DFT results

Calculations on nitrogen at the Σ3 (110) twist boundary in body-centered cubic tungsten (one solute atom per 0.85 nm²) with DFT-r2SCAN (remark: this method missed its lab check) yield a min E_seg vs. interstitial solute in bulk W (E_seg < 0: segregation favored) of -1.71 eV.